Calculated properties

orthorhombic Pb3CN2S2 (space group Cmc21) by r2SCAN+rVV10 -> computed electronic band gap 1.74 eV
rhombohedral Na3SeO3F (space group R3m) by r2SCAN -> atomic volume 14.9 Å³ per atom
Ag2Te (space group Cmcm) by DD-r2SCANH with spin-orbit coupling -> minimum direct energy gap less the fundamental gap with the dielectric-dependent hybrid DD-r²SCANH 0.01 eV
trigonal Au3RbS2 (space group P-3m1) by DD-r2SCANH with spin-orbit coupling -> computed electronic band gap 2.58 eV